We ran r²SCAN on the (Ga$_{\mathrm{Si}}$ + Zr$_{\mathrm{Si}}$) complex in quartz (silicon dioxide) in P3$_{2}$21 (μ$_{tot}$(q = 0) = 1 μB, μ$_{tot}$(q = -1) = 0 μB) (remark: the pair isn't bound at some charges) and found that its configuration coordinate displacement ΔQ for the 0/-1 transition is 3.79 amu^½ Å and its max. atomic displacement, 0/-1 is 0.41 angstrom.

When the (Sc$_{\mathrm{Si}}$ + H$_{\mathrm{i}}$) complex in 4H-carborundum in P6$_{3}$mc (cubic-like Si lattice site (k), N↑ − N↓ = 1 at charge -1 and 0 at charge -2 (moments in μB), local-minimum but not lowest-energy structure at charge -1) is calculated with r²SCAN (remark: one charge is never the lowest (negative U)), the configuration coordinate displacement ΔQ for the -1/-2 transition is 1.04 amu^½ Å and the max. atomic displacement, -1/-2 is 0.12 angstrom.

When the (N$_{\mathrm{O}}$ + V$_{\mathrm{O}}$) complex in m-hafnium dioxide (at O sites with 4 Hf neighbors (average 2.20 Å) and 4 Hf neighbors (average 2.20 Å), spin moment 0 μB in the -1 charge state and 1 μB in the -2 charge state, with the -2 charge state in a metastable structure) is calculated with DD-r2SCAN (remark: the pair isn't bound at some charges), the configuration coordinate displacement ΔQ for the -1/-2 transition is 2.27 amu^½ Å and the max. atomic displacement, -1/-2 is 0.11 angstrom.

When the (Ge$_{\mathrm{Si}}$ + S$_{\mathrm{Si}}$) complex in diamond cubic elemental silicon (μ$_{tot}$(q = +1) = 1 μB, μ$_{tot}$(q = 0) = 0 μB) is calculated with r²SCAN, the configuration coordinate displacement ΔQ for the +1/0 transition is 0.83 amu^½ Å and the max. atomic displacement, +1/0 is 0.08 angstrom.

When the point defect F$_{\mathrm{O}}$ in α-aluminium oxide (μ$_{tot}$(q = +1) = 0 μB, μ$_{tot}$(q = 0) = 1 μB) is calculated with DD-r2SCAN (remark: one charge is never the lowest (negative U)), the configuration coordinate displacement ΔQ for the +1/0 transition is 2.72 amu^½ Å and the max. atomic displacement, +1/0 is 0.48 angstrom.

We ran DD-r2SCAN on the (V$_{\mathrm{In}}$ + H$_{\mathrm{i}}$) complex in monoclinic indium gallium zinc oxide (InGaZnO$_{4}$) in P2/m (cation-ordered structure, In site coordinated by 6 O, average distance 2.19 Å, total magnetic moment 2 μB for q = +2 and 1 μB for q = +1) (remark: the same atoms are lower as another defect) and found that its configuration coordinate displacement ΔQ for the +2/+1 transition is 8.89 amu^½ Å and its max. atomic displacement, +2/+1 is 1.46 angstrom.